Calculated properties

According to vdW-DF, a neutral vanadium vacancy (next to 3 S and 3 Se) in WVS₃Se (P3m1) (relative to the pure elements, supercell of 36 atoms) (remark: doubtful: it includes the strain energy of another functional's geometry) has a formation enthalpy of 3.74 eV.
According to HSE06, a neutral Hg interstitial in CdHg4Zn3Te8 (Cmm2) (32-atom cell, from the pure elements) (remark: doubtful: it includes the strain energy of another functional's geometry) has a formation enthalpy of 1.89 eV.
At the HSE06 level, the V$_{\mathrm{Sb}}^{0}$ defect (site 4 of 8) in ordered Ga$_{0.125}$Al$_{0.875}$Sb (Cm, No. 8) (vs. pure elements, 32 atoms/cell) (remark: doubtful: it includes the strain energy of another functional's geometry) shows a formation enthalpy of 3.70 eV.
According to r2SCAN, a neutral Sc vacancy in Sc2SiO5 (I41/amd) (32-atom cell, from the pure elements) has a formation enthalpy of 13.93 eV.